Computed values

* cubic ordered In0.25Al0.75P (space group P-43m, no. 215), Na_Al, alloy with ordered site occupancies: HSE06 nearest-neighbour Na–P distance, charge state -1 2.62 Å, off-centre displacement of the Na atom at charge -1 0.19 Å, nearest-neighbour Na–P distance, charge state -2 2.61 Å, off-centre displacement of the Na atom at charge -2 0.03 Å